DFT results

We ran PBEsol on a (100)-oriented La$_3$AlO surface (No. 63) (7.6 Å film) and found that its calculated band gap is 0.0 eV.
We ran PBEsol on Mn substituting for Cu (5-fold site) in Sr2MgCu3As4 (C222) (1 in 9) (remark: doubtful) and found that its spin polarisation near the Fermi level is -13.14 %.
We ran HSE06+D3(BJ) on a two-dimensional crystal of hafnium titanium tin sulfide HfTiSnS6 (R3, no. 146) (1L) (remark: doubtful) and found that its ionization potential is 7.2 eV.
When SrScCuTe$_3$ (No. 63) is calculated with r²SCAN, the hole mass (harmonic mean over directions) is 0.308 m_e.
We ran BEEF-vdW on CoNiZnGe (No. 216) and found that its calculated band gap is 0.0 eV.
We ran optB88-vdW on a Se-for-N substitution (Se$_{N}$) in Hf$_5$BN$_4$ (No. 87) (1 in 12) and found that its density of states within about 0.4 eV of the Fermi level is 0.272 states/eV per atom.
We ran r²SCAN+rVV10 on a Sb-for-Se substitution (Sb$_{Se}$) in PbB$_2$Se$_4$ (No. 97) (1 in 16) and found that its substitution energy is 2.4 eV.
We ran PBEsol on TaMo5W3 (Imm2) and found that its volume is 16 Å³/atom.
We ran TASK on the (100) surface of Pd2Ni (C2/m) (9.8 Å film) and found that its density of states within about 0.2 eV of the Fermi level is 1.236 states/eV per atom, its spin polarisation near the Fermi level is -81.32 % and its largest spin moment on one atom is 1.058 μB.
We ran LAK on a neutral H vacancy (V$_{H}$) in a sheet of LiH$_2$N (48-atom cell) and found that its calculated gap between filled and empty levels is 1.760 eV.
We ran r²SCAN on antiperovskite Mn$_4$N (No. 221) and found that its lattice constant a is 3.986 Å. As measured, it has a = 3.86 Å (ε, face-centered cubic).
We ran HISS+SOC on Hf$_3$TaS$_2$Te$_6$ (No. 10) and found that its calculated band gap is 0.0 eV.
We ran PBEsol on a neutral Yb vacancy (V$_{Yb}$) in LaYbO$_3$ perovskite (40-atom cell) (remark: doubtful) and found that its density of states within about 0.4 eV of the Fermi level is 1.841 states/eV per atom.
We ran HSE06 on MgHgZn$_2$TeSe$_3$ (No. 1) and found that its elastic Debye temperature is 215.9 K.
We ran r²SCAN-L on a neutral Cl-on-Se antisite (Cl$_{Se}$) in AsSeCl (No. 12) (36-atom cell) and found that its calculated widest gap near the Fermi level is 1.189 eV and its calculated gap between filled and empty levels is 0.000 eV.
We ran SOGGA11 on Nb$_6$ZrV$_2$Cr$_3$ (No. 65) (remark: doubtful: it includes the strain energy of another functional's geometry) and found that its energy of mixing from Nb2VCr and Nb2ZrCr in the P4/mmm structure is 27.10 meV/atom.
When a (010)-oriented Zr$_3$Ti$_2$N$_5$ surface (No. 71) (4.4 Å film) is calculated with LDA (remark: doubtful), the density of states within about 0.2 eV of the Fermi level is 0.471 states/eV per atom.
We ran PBEsol on a (100)-oriented Ca$_2$Ag surface (No. 139) (7.3 Å film) and found that its work function is 3.0 eV.
We ran SevenNet-l3i5 (machine-learned potential) on TaNb$_2$W$_3$ (No. 123) and found that its formation energy is -0.1 eV/atom.
When the (100) surface of CdZn2STe2 (I-4m2) (6.3 Å film) is calculated with r²SCAN, the surface energy is 0.3 J/m2.
When an Au-for-Cu substitution (Au$_{Cu}$) (site 2 of 3) in AgCu$_5$ (No. 65) (1 in 30) is calculated with r²SCAN, the density of states within about 0.4 eV of the Fermi level is 0.281 states/eV per atom.
When TiAl$_5$ (No. 12) is calculated with PBEsol, the volume is 16 Å³/atom.
We ran WC on a S-for-Te substitution (S$_{Te}$) (5-fold site) in a sheet of InSbTe$_2$ (1 in 16) (remark: doubtful) and found that its work function is 4.0 eV.
When DyNiIn2 (Cmcm) is calculated with TM, the magnetic moment is 1.2 μB/atom.